First-principles data

ZrVS₄ in Cm (on the lattice of ZrMoS4) was studied in LDA, where its magnetic moment equals 0.2 μB/atom.
GeSe₂O₆ in P2₁/c (+1% biaxial strain in the (100) plane, other dimensions held) was studied in MACE-MPA-0+D3(BJ) (machine-learned potential) (remark: doubtful: it relaxed to a cell whose proportions differ from the given one's by over 8%), where its E_strained − E_unstrained equals 0.746 meV/atom and its ⟨σ_∥⟩ (tension positive) equals 0.835 GPa.
Within r2SCAN, PtRh3 in Cmmm is found to have a density ρ of 14.82 g/cm^3, an average nearest-neighbor distance of 2.711 Å, an a of 5.422 Å, a b lattice parameter of 7.671 Å, a c-axis lattice parameter of 2.713 Å and a Rh-site bond length averaged over the 12 nearest neighbours of 2.712 Å.
LaNiGa in C2/m was studied in SevenNet-l3i5 (machine-learned potential) (remark: without LO-TO splitting), where its highest phonon wavenumber at q = 0 (without LO–TO splitting) equals 175 1/cm.